Within GGA-PBEsol, CoNiW2P4 (No. 164) (4.5 GPa) is found to have a theoretical band gap of 0.00 eV.
Within PET-MAD-S 1.6 (machine-learned potential), MgNa2SnSe4 (No. 82) is found to have an elastic constant C44 of 13.59 GPa, a Poisson's ratio (Hill average) of 0.362, a longitudinal speed of sound in a polycrystal of 3.064 km/s, a transverse speed of sound in a polycrystal of 1.425 km/s and an elastic Debye temperature of 154.5 K.
C2H2BClF3N (No. 2) (0.5 GPa) was studied in DFT-LDA (remark: doubtful), where its hole mass (harmonic mean over directions) equals 4.397 m_e.
Within r2SCAN-L, PdAu3Ga6 (P3m1) is found to have a density of states within about 0.2 eV of the Fermi level of 0.318 states/eV per atom.
Within DFT-LDA, aluminum(II) oxide (AlO) (No. 44) (-1% (010) biaxial strain) is found to have a theoretical band gap of 2.17 eV.
HgZnSe2 (No. 8) (-1.5% [11-20] uniaxial strain) was studied in HSE, where its theoretical band gap equals 0.70 eV.
Within HSE12s, MnPt3Ni4 (No. 123) (-1% (001) biaxial strain) (remark: not the ground state) is found to have a theoretical band gap of 0.00 eV.
GeC2As4 (No. 224) was studied in PET-OMat-S (machine-learned potential), where its formation energy equals 1.57 eV/atom.
Within r²SCAN, Mn4GaSn3 (No. 146) is found to have a volume of 18.1 Å³/atom.
BiGaAs2 (R3m) was studied in HSE, where its theoretical band gap equals 0.00 eV.
Fe5Co2Pd (No. 160) was studied in MACE-MPA-0 (machine-learned potential), where its elastic constant C44 equals 63.01 GPa, its Poisson's ratio (Hill average) equals 0.323, its longitudinal speed of sound in a polycrystal equals 5.679 km/s, its transverse speed of sound in a polycrystal equals 2.906 km/s and its elastic Debye temperature equals 420.1 K.
C20H12N4S4 (No. 15) was studied in DD-RSH-CAM, where its theoretical band gap equals 2.50 eV.